Computed values

DFT (LDA) predicts that the (001) VIr2 surface (#141) (17.3 Å film) has a density of states within about 0.2 eV of the Fermi energy of 1.110 states/eV per atom and a maximum local spin moment of 0.000 μB.

rVV10 gives a two-dimensional (2D) nanosheet of SnSe5 (#12) (2 layers) a conduction band minimum below the vacuum level of 5.49 eV.

DFT-PBEsol predicts that a neutral Rh-on-Fe antisite in BaFeRhP2 (I-4m2) (25-atom cell, from the pure elements) has a defect formation enthalpy ΔH_f of -0.49 eV.

DFT-PBEsol predicts that the (001) LaSbO4 surface (#15) (6.1 Å film) has a calculated energy band gap of 2.03 eV.

DFT-r2SCAN predicts that Sn substituting for Ga in Sc2ZnGa (P4/mmm) (1 in 8) has a density of states within about 0.4 eV of the Fermi energy of 0.570 states/eV per atom.

DFT-r2SCAN predicts that Mo substituting for Si in epsilon-FeSi (P213) (1 in 16) has a cell parameter a of 4.455 Å, a ⟨d⟩ from the doped site to its 13 NNs of 2.569 Å and an atomic volume change ΔΩ/Ω_0 of 3.555 %.

DFT-r2SCAN gives a (100) film of V4Rh5 (about 8 Å thick ({110} on the underlying cubic axes), with Ru for the outermost Rh) a density of states within about 0.2 eV of the Fermi energy of 0.921 states/eV per atom.

r2SCAN+D4 predicts that a Cu atom occupying a Zn lattice site (Cu_Zn) in ZnGaAlS4 (#82) (1 in 5) has a cell spin magnetic moment of 1 μB and a maximum local spin moment of 0.402 μB.

DFT (LDA) gives a Br atom occupying a S lattice site (Br_S) in CsLiFeS2 (#67) (1 in 12) a cell spin magnetic moment of 23 μB and a maximum local spin moment of 3.195 μB.

DSH predicts that a Se atom occupying a Zn lattice site (Se_Zn) (6-fold site) in Zn2TiO4 (#95) (1 in 8) has a calculated gap between the highest occupied and lowest unoccupied levels of 2.617 eV.

DFT-HSE06 gives the (11-20) Hf10Ga6C surface (#162) (7.9 Å film) (remark: doubtful: it includes the strain energy of another functional's geometry) a surface energy γ of 2.13 J m-2.

DFT-r2SCAN predicts that the (100) Pt2Al surface (#62) (5.4 Å film) has a calculated energy band gap of 0.00 eV.

HSE12s predicts that the (110) AgHS surface (#40) (10.8 Å film) has an ionization potential (IP) of 6.12 eV.

DFT-r2SCAN gives a neutral Si vacancy (site 1 of 2) in NpSi3 (P4/mmm) (32-atom cell) a density of states within about 0.4 eV of the Fermi energy of 0.618 states/eV per atom, a cell spin magnetic moment of 0.000 μB and a maximum local spin moment of 3.114 μB.

PBEsol+SOC gives neutral interstitial H (H_i) in Ta2NbMoB4 (#38) (24-atom cell) a density of states within about 0.4 eV of the Fermi energy of 0.320 states/eV per atom.

DFT-r2SCAN gives PtAu5Ag4 (#123) a calculated energy band gap of 0.00 eV.

r2SCAN+D3(BJ)-ATM predicts that the neutral Br vacancy (V_Br) in Fr4ClBr3 (#221) (32-atom cell, from the pure elements) (remark: doubtful: it includes the strain energy of another functional's geometry) has a defect formation enthalpy ΔH_f of 4.38 eV.

vdW-DF gives Ba6Mg2In (#69) a density of states within about 0.2 eV of the Fermi energy of 0.820 states/eV per atom.

r2SCAN+rVV10 predicts that the neutral Ir vacancy (V_Ir) in Zr2IrCo (#166) (32-atom cell, from the pure elements) (remark: doubtful: it includes the strain energy of another functional's geometry) has a defect formation enthalpy ΔH_f of 2.92 eV.

EAM (force field) gives the (010) surface of Ta5Co (Cmmm) (13.3 Å film) a surface energy γ of 2.11 J m-2.

DFT-HSE06 gives a neutral Sb-on-In antisite (site 3 of 5) in In5GaP4Sb2 (Cm) (36-atom cell) a calculated max. energy gap near E_F of 0.609 eV and a calculated gap between the highest occupied and lowest unoccupied levels of 0.609 eV.

DFT-r2SCAN predicts that a neutral Fe vacancy in Sc4FeRh3 (I4/mmm) (32-atom cell, from the pure elements) (remark: doubtful: a missing or small moment may come from starting with too little spin, or none) has a defect formation enthalpy ΔH_f of -0.12 eV.

PET-OMat-S (machine-learned potential) gives In2GaP2As (#164) a softest optical mode frequency at q = 0 (negative if unstable) of 36.98 cm^-1.

optB86b-vdW predicts that neutral Si on the Ir site (Si_Ir) in UIrSi3 (#107) (25-atom cell) has a density of states within about 0.4 eV of the Fermi energy of 1.304 states/eV per atom, a spin polarization around the Fermi energy of 52.37 %, a cell spin magnetic moment of 9.537 μB and a maximum local spin moment of 1.896 μB.